Calculated properties

PBEsol predicts that the (11-20) surface of CsYMnBr6 (space group P312) (3.5 Å film) has a maximum local spin moment of 4.260 μB.
HSE06 predicts that v_O^{×} (3-fold site) in SrSiV2O8 (space group P-3) (36-site supercell) (remark: doubtful: the result may have an error that comes from the set-up or the analysis) has a maximum local spin moment of 0.741 μB.
r2SCAN+D3(BJ)-ATM gives VNbO4(010) (space group C2/c) (slab thickness = 10.0 Å) a maximum local spin moment of 1.570 μB.
r²SCAN gives orthorhombic copper germanate (space group Pmma) (remark: not the ground state) a maximum local spin moment of 0.714 μB.